{"compound": "tetragonal Pb₆CdTe₇", "space_group": "I4/mmm", "method": "PBEsol", "θD^el [K]": 183.4}
{"compound": "tetragonal K₂PdH₂", "space_group": "I4/mmm", "method": "PBEsol", "θD^el [K]": 229.9}
{"compound": "MgTiAuPd", "space_group": "F-43m", "method": "PBEsol", "θD^el [K]": 285.3}
{"compound": "tetragonal Nb₃Au", "space_group": "P4/mmm", "method": "PBEsol", "θD^el [K]": 282.8, "experiment": "Nb3Au (A15, Pm-3n): Debye temperature 280 K (calorimetric)"}